First-principles data

Crystal	Space group	Case	Theory	Remark	Result
In₂BAs₃	P3m1, trigonal	ε_biax = +2% in the (0001) plane	DFT-PBE	-	electronic DOS in a window of about ±0.2 eV centered on the Fermi energy 0.071 states/eV per atom; strain energy 6.117 meV per atom; ⟨σ_∥⟩ (tension positive) 2.002 GPa
YNbCoAu	Amm2, orthorhombic	at a pressure of 12 GPa	LDA (VWN)	doubtful: the average over energy may be far from the value at the Fermi level itself, and can even change the other way	electronic DOS in a window of about ±0.2 eV centered on the Fermi energy 0.546 states/eV per atom
RuCoPdNi	Pmmm, orthorhombic	constrained to the FeCoPdNi lattice	DFT-PBE	doubtful	electronic DOS in a window of about ±0.2 eV centered on the Fermi energy 1.520 states/eV per atom
Co2GaSn	P4/mmm	at 3 GPa	DFT-PBEsol	doubtful: the average over energy may be far from the value at the Fermi level itself, and can even change the other way	electronic DOS in a window of about ±0.2 eV centered on the Fermi energy 0.469 states/eV per atom; electron spin polarization in an energy window around E_F 14.70 %
In₃AsSb₂	I4/mmm, tetragonal	ε_biax = -4.5% in the (001) plane	r2SCAN+rVV10	doubtful: the k-mesh, or the interpolation on it, may be too coarse	electronic DOS in a window of about ±0.2 eV centered on the Fermi energy 0.507 states/eV per atom
TiTaC2	R3m	-2% biaxial strain in the (0001) plane	DFT-PBE	-	electronic DOS in a window of about ±0.2 eV centered on the Fermi energy 0.367 states/eV per atom; Fermi-surface average of v_F 4.863 10⁵ m/s; strain energy 10.99 meV per atom; ⟨σ_∥⟩ (tension positive) -6.526 GPa
RbCuCrN2	P-4m2	-	DFT-PBE	-	electronic DOS in a window of about ±0.2 eV centered on the Fermi energy 0.330 states/eV per atom; electron spin polarization in an energy window around E_F 76.35 %; largest on-site spin moment 2.056 μ_B
MnCoNi₆	R3̄m, rhombohedral	at a pressure of 16 GPa	DFT-PBEsol	-	electronic DOS in a window of about ±0.2 eV centered on the Fermi energy 1.347 states/eV per atom; electron spin polarization in an energy window around E_F -19.39 %; largest on-site spin moment 2.862 μ_B